Calculated properties

[LAK] Rb₂TeBr₃ClI₂ (Cm) (remark: doubtful: it includes the strain energy of another functional's geometry): excess enthalpy over a mechanical mixture of I4/m Rb₂TeBr₄I₂ and I4/m Rb₂TeCl₄I₂ = 2.111 meV per atom